Simulation summary

We ran r2SCAN on Ni1 Pd9 Ti2 [P4/mmm, no. 123] and found that its density of electronic states at εF is 0.54 per eV per atom.
We ran r2SCAN on Co7 Ni2 Y3 [R-3m, no. 166] and found that its density of electronic states at εF is 0.87 per eV per atom.
When Nb1 Ta2 V1 [P4/mmm, no. 123] is calculated with r2SCAN, the density of electronic states at εF is 1.23 per eV per atom.
We ran r2SCAN+rVV10 on Ag1 Cu1 P1 Se4 [I-4, no. 82] and found that its density of electronic states at εF is 0.88 per eV per atom.
We ran r2SCAN on MoMnIr6 [P4/mmm] and found that its density of electronic states at εF is 0.60 per eV per atom.
We ran r2SCAN on Al1 Fe2 Si1 [P4/mmm, no. 123] and found that its density of electronic states at εF is 0.63 per eV per atom.
We ran r2SCAN on La1 Pd1 Sn5 [P4/mmm, no. 123] and found that its density of electronic states at εF is 0.53 per eV per atom.
We ran r2SCAN on Ga6 Ir4 Sr1 [P-6m2, no. 187] and found that its density of electronic states at εF is 0.31 per eV per atom.
We ran r2SCAN+rVV10 on Ac4Ir2Se [R-3m] and found that its density of electronic states at εF is 0.18 per eV per atom.
We ran r2SCAN on Cu4 Ge4 Hf1 Y2 [Immm, no. 71] and found that its density of electronic states at εF is 0.25 per eV per atom.
We ran r2SCAN on Cr1 Fe1 Mn1 Si1 [F-43m, no. 216] and found that its density of electronic states at εF is 0.90 per eV per atom.
When Ir1 Si2 [Cmce, no. 64] is calculated with r2SCAN, the density of electronic states at εF is 0.16 per eV per atom.
When Hf3 Mn1 Pt12 [P4/mmm, no. 123] is calculated with r2SCAN, the density of electronic states at εF is 0.43 per eV per atom.
We ran r2SCAN on C3 In3 Ti4 W2 [C2/c, no. 15] and found that its density of electronic states at εF is 0.37 per eV per atom.
When Co1 Mo1 Zn2 [P4mm, no. 99] is calculated with r2SCAN, the density of electronic states at εF is 0.29 per eV per atom.
When Nb1 Ni4 P4 V4 [I4/m, no. 87] is calculated with r2SCAN, the density of electronic states at εF is 0.53 per eV per atom.
We ran r2SCAN on V3W3Cr2 [Immm] and found that its density of electronic states at εF is 0.57 per eV per atom.
We ran r2SCAN on Ta5Nb4Au [P4/mmm] and found that its density of electronic states at εF is 0.99 per eV per atom.
When Bi5 O12 Sb2 [C2/m, no. 12] is calculated with r2SCAN, the density of electronic states at εF is 0.082 per eV per atom.
We ran r2SCAN on ordered Mg0.75Hg0.25 [P63/mmc, no. 194] and found that its density of electronic states at εF is 0.26 per eV per atom.
We ran r2SCAN on Ba5 Pt2 [C2/c, no. 15] and found that its density of electronic states at εF is 0.71 per eV per atom.
When Al2 O9 Sr3 Zr1 [P-3m1, no. 164] is calculated with r2SCAN, the density of electronic states at εF is 0.31 per eV per atom.
We ran r2SCAN on Al12 Au1 Y4 [Im-3m, no. 229] and found that its density of electronic states at εF is 0.31 per eV per atom.
We ran r2SCAN on As4 Hf1 Mg1 Sc2 [P2/m, no. 10] and found that its density of electronic states at εF is 0.12 per eV per atom.
When Sr2Pt2Au [Immm] is calculated with r2SCAN, the density of electronic states at εF is 0.32 per eV per atom.
We ran r2SCAN on Rh3 Si2 Sm1 [P6/mmm, no. 191] and found that its density of electronic states at εF is 0.24 per eV per atom.
We ran r2SCAN on Au1 Nb5 Ru6 [Immm, no. 71] and found that its density of electronic states at εF is 0.84 per eV per atom.
We ran r2SCAN on As2 C1 Ca2 Ru2 [C2/m, no. 12] and found that its density of electronic states at εF is 0.47 per eV per atom.
We ran r2SCAN on Co3 Ga4 Zr2 [Fmmm, no. 69] and found that its density of electronic states at εF is 0.59 per eV per atom.
When Cr1 Ga2 Ir4 Sc1 [P4/mmm, no. 123] is calculated with r2SCAN, the density of electronic states at εF is 0.33 per eV per atom.
We ran r2SCAN on Hf3 Ir2 Sn3 [P-62m, no. 189] and found that its density of electronic states at εF is 0.48 per eV per atom.
When B3 Sn1 Ta4 [P63/mmc, no. 194] is calculated with r2SCAN, the density of electronic states at εF is 0.22 per eV per atom.